Calculated properties

a mean-field microkinetic model on r2SCAN+rVV10//rev-vdW-DF2 (worse than guessing on published processes) predicts that Rh thermal ALD on Rh(100) with Rh(C<sub>2</sub>H<sub>4</sub>)<sub>2</sub>(acac) as precursor and B<sub>2</sub>H<sub>6</sub> as co-reactant (doses: 10 Pa for 2 s then 100 Pa for 10 s, with 5 s purges, acac: acetylacetonate) (remark: this model missed its lab check; the model has no sink for the precursor's carbon, so any that stays limits growth; saturation is unsure, as dense layers rebuild the surface; no growth of Rh, with solid B favoured; that may be false, as this functional puts deposition too far uphill) has a net Rh deposition per ALD cycle at 100 °C of 0.00 atoms/nm², a net Rh deposition per ALD cycle at 200 °C of 0.00 atoms/nm², a net Rh deposition per ALD cycle at 300 °C of 0.00 atoms/nm² and a net Rh deposition per ALD cycle at 400 °C of 0.00 atoms/nm².